Computed values

compound & symmetry & system & method & remark & cell volume per atom [Å³/atom] \\
\hline
NbGaPb2O6 & #225 & - & r²SCAN & - & 12.6 \\
TaV6 & I4/mmm & - & HISS & doubtful: it relaxed to a cell whose proportions differ from the given one's by over 8% & 13.9 \\
Co8W2NbTa & #156 & uniaxially strained by -1.5% along [1-100] & GGA-PBEsol & - & 11.8 \\
Ti2SnN & P63/mmc & +1% biaxial strain in the (0001) plane & PET-MAD-S 1.6 (machine-learned potential) & - & 14.6 \\